First-principles data

* Al4Co2Ni3Ti (P4mm): AM05 formation energy from the elements -0.58 eV per atom
* Pd8Sn (I4/mmm): DFT-HSE06 (remark: doubtful: it includes the strain energy of another functional's geometry) formation energy from the elements -0.35 eV per atom
* Cd2CuGaSe4 (Pmn21): DFT-HSE06 formation energy from the elements -0.68 eV per atom
* Ga2Ir2MgNiZr3 (Amm2): SevenNet-0 (machine-learned potential) formation energy from the elements -0.68 eV per atom
* Rb2ZnAsH (P21/m): r2SCAN+SOC formation energy from the elements -0.46 eV per atom
* ordered NbRhAs0.25P0.75 (Pm): RPA@r2SCAN formation energy from the elements -0.86 eV per atom
* B2C8CuN8, free-standing 2D crystal: DFT-PBEsol formation energy from the elements 0.41 eV per atom
* K2SCl4Br2 (I4/m): MS1 (remark: doubtful: it includes the strain energy of another functional's geometry) formation energy from the elements -0.94 eV per atom
* ordered Rb2Al1.5In1.5 (Imm2): r2SCAN+D3(BJ) (remark: doubtful: it includes the strain energy of another functional's geometry) formation energy from the elements -0.09 eV per atom
* La2YScO6 (P-6m2): DFT-r2SCAN formation energy from the elements -3.52 eV per atom
* CsAlTe2 (C2/c): PET-OMAD-S (machine-learned potential) formation energy from the elements -0.80 eV per atom
* Mg3N2 (Ia-3): PET-MAD-S 1.6 (machine-learned potential) formation energy from the elements -0.95 eV per atom; vs lab value: formation enthalpy = -461 kJ/mol (cubic)
* Cl6TaTl2 (P-3m1): DFT-r2SCAN formation energy from the elements -1.37 eV per atom
* AlBaInPd2 (P4/nmm): mBEEF (remark: doubtful: it includes the strain energy of another functional's geometry) formation energy from the elements -0.77 eV per atom
* CoNi4Pt4 (I4/mmm): PET-OMat-S (machine-learned potential) formation energy from the elements -0.05 eV per atom
* Au3SrZn2 (P6/mmm): DFT-PBEsol formation energy from the elements -0.46 eV per atom
* Nb2Rh (I4/mcm): PET-MAD-S 1.6 (machine-learned potential) formation energy from the elements -0.27 eV per atom
* RuS (P4/nmm): r2SCAN+D3(BJ) formation energy from the elements -0.48 eV per atom
* CoFe2Nb3Ti6 (Cmmm): DFT-r2SCAN (remark: doubtful) formation energy from the elements -0.11 eV per atom
* BaMg (P4/mmm): DFT (LDA) formation energy from the elements -0.11 eV per atom
* Al2Cu4Nb5Rh4Ti (Fmm2): DFT-r2SCAN formation energy from the elements -0.30 eV per atom
* Ta6FeGa2 (P-62m): DFT-r2SCAN formation energy from the elements -0.19 eV per atom
* Al2CoIrO8 (Immm): OFR2 (remark: doubtful) formation energy from the elements -1.77 eV per atom
* Cd3Sc6SiZn2 (Amm2): r2SCAN+D3(BJ) formation energy from the elements -0.42 eV per atom